compound	symmetry	case	method	remark	result	expt.
UPO	P4/nmm	-	BEEF-vdW	doubtful	density of states within about 0.2 eV of the Fermi level 1.216 states/eV per atom; spin polarisation near the Fermi level 77.39 %	-
ordered YTe0.5S0.5	No. 194	-	SCAN	doubtful: it includes the strain energy of another functional's geometry	formation energy -1.95 eV/atom	-
AgPS	No. 62	-	HSE06 hybrid DFT	-	calculated band gap 0.91 eV	-
ordered Hf3Ge0.5Si0.5	No. 200	-	PET-OMAD-S (machine-learned potential)	-	shear modulus (Hill average) 52.42 GPa; Young's modulus (Hill average) 136.4 GPa; elastic constant C11 224.6 GPa; elastic constant C12 59.24 GPa; elastic constant C44 38.31 GPa; Poisson's ratio (Hill average) 0.301	-
Hg2SiTe4	No. 121	-	SG4	-	volume 32.9 Å³/atom	-
FeCo3Ni	P21/m	-	PBEsol+DMFT	-	largest lasting moment of a d shell in the paramagnet 2.102 μB; largest instantaneous moment of a d shell 2.530 μB	-
Cd3SSnTe3	No. 8	-	HSE06 hybrid DFT	-	calculated smallest direct gap 1.425 eV	-
B3MoV	No. 63	-	HSE06 hybrid DFT	doubtful: it includes the strain energy of another functional's geometry	energy relative to the C2/m order 39.79 meV/atom	-
Hf2CoIn	P4/mmm	spins alternating (001) planes	r2SCAN-L	-	calculated band gap 0.00 eV	-
BiLu4S4Sb	No. 123	-	DFT (PBEsol)	doubtful	density of states within about 0.2 eV of the Fermi level 0.522 states/eV per atom	-
SrAuAl	Pnma	-	r2SCAN meta-GGA	-	density of states within about 0.4 eV of the Fermi level 0.435 states/eV per atom	-
hexagonal Si2W	No. 180	+1% uniaxial deformation along [0001]	r2SCAN meta-GGA	-	onset of strong absorption (10 per μm) 1.259 eV; reflectance at 589 nm 55.90 %; refractive index at 589 nm 6.031; extinction coefficient at 589 nm 2.295; refractive index at 193 nm 2.525; extinction coefficient at 193 nm 3.497	unstrained Si2W (C11b, I4/mmm): refractive index 1.073 (single crystal, at 193.7 nm, along c, reflectivity and ellipsometry)
Ge3PbSi4Y6	No. 1	-	r2SCAN meta-GGA	-	lattice constant a 5.808 Å; lattice constant b 7.463 Å; lattice constant c 8.263 Å; density 5.730 g/cm³; mean distance to the nearest neighbour 2.654 Å; shortest distance from Si to its first shell of neighbours 2.378 Å	-
FePtTa3	No. 67	-	MACE-MPA-0 (machine-learned potential)	-	bulk modulus 210 GPa	-
Al6GaP6Sb	No. 160	-	r2SCAN meta-GGA	-	volume 21.6 Å³/atom	-
AgAuSn	No. 216	-	vdW-DF3-opt1	-	formation energy -0.06 eV/atom	-
alpha-NbO2	No. 88	ε_biax = +1% in the (001) plane	DFT (PBEsol)	-	lowest optical phonon at the zone centre (negative if imaginary) 70.22 cm⁻¹	-
ordered Cd0.8Hg0.2S0.8Te0.2	No. 8	ε_biax = -1.6% in the (001) plane	mBEEF	-	calculated band gap 0.57 eV	-
PdGa	Pm-3m	-	GW (G₀W₀@PBEsol)	-	density of states within about 0.2 eV of the Fermi level 0.360 states/eV per atom; mean Fermi velocity 8.754 10⁵ m/s	-
Cl4FK2V	No. 123	-	DFT (PBEsol)	-	magnetic moment 0.25 μB/atom	-
Cu4I3Cl	P-43m	-	DFT (PBEsol)	-	hole mass (harmonic mean over directions) 0.429 m_e	-
Ba3CdO4	No. 38	-	SevenNet-0 (machine-learned potential)	without LO-TO splitting	highest zone-center phonon 366 cm-1	-
MoSe6TaTi	No. 156	-	PET-OMat-S (machine-learned potential)	doubtful: it includes the strain energy of another functional's geometry	formation energy -0.76 eV/atom	-
alpha-O	No. 12	-	BEEF-vdW	doubtful: it relaxed to a cell whose proportions differ from the given one's by over 8%	magnetic moment 1.00 μB/atom	-